DFT results

Pt2SSe3 (Cm), sheet, 1 layer by HSE06+D3(BJ) (remark: doubtful: this k-mesh is coarse for a metal) → ionization potential 6.36 eV
tetragonal Pt2CuAl3 (P4/mmm) by SevenNet-l3i5 (machine-learned potential) → average volume per atom 14.3 Å3/atom
monoclinic BaAg2SnS2Se2 (C2), (100) face, 4.1 Å film by hybrid DFT (HSE06) → calculated lowest direct bandgap 2.863 eV
cubic ScHfCuGa (F-43m), neutral V_Hf, 32-atom cell by DFT (PBEsol) → N(E) within ~0.4 eV of EF 0.774 states/eV per atom, net spin magnetisation per cell 0.000 Bohr magnetons, largest on-site spin moment 0.000 Bohr magnetons
monoclinic KGdPdO3 (C2/m) by DFT (r2SCAN) → largest on-site spin moment 6.747 Bohr magnetons
KLi2LuSb2 (P-3m1), Hf substituting for Lu, 1 in 4 by PBEsol+SOC (remark: doubtful: the moment doesn't fit the electron count, so bands are partly filled on this k-mesh) → net spin magnetisation per cell 0.858 Bohr magnetons, largest on-site spin moment 0.316 Bohr magnetons, largest absolute orbital contribution to an atom's magnetic moment 0.033 Bohr magnetons
rhombohedral trimagnesium dinitride (R-3c), (11-20) face, 10.8 Å film by DFT (r2SCAN) → surface energy 1.69 J/m²
rhombohedral InGaAs2 (R-3m), Tl_Ga, 1 in 7 by PET-OMat-S (machine-learned potential) → ΔE_sub 0.42 eV
monoclinic Cd6Te5Se (Cm) by DFT (LDA) → hole eff. mass (directional harmonic avg.) 0.125 mₑ
Cd3ZnTe4 (Pmc21), (110) surface, 8.6 Å film by hybrid DFT (HSE06) → ionization potential 5.83 eV
orthorhombic SrZnGa2 (Cmcm), (001) face, 13.4 Å film by rev-vdW-DF2 → workfunction 2.38 eV
tetragonal BaScSn (P4/nmm) by DFT (r2SCAN) → enthalpy of formation -0.69 eV/atom
rhombohedral Ba6Pt2PdAu (R3), Cu_Pt (site 1 of 2), 1 in 6 by hybrid DFT (HSE06) → ΔE_sub 1.85 eV
tetragonal platinum (I4/mmm), Au_Pt, 1 in 32 by r²SCAN+SOC (remark: doubtful: it includes the strain energy of another functional's geometry) → ΔE_sub 0.34 eV
hexagonal Pt5Ni (P-62m), (10-10) face, 12.2 Å film by hybrid DFT (HSE06) (remark: doubtful: it includes the strain energy of another functional's geometry) → surface energy 1.73 J/m²
tetragonal Cd4SSe2Te (I-42m) by hybrid DFT (HSE06) → average volume per atom 29.5 Å3/atom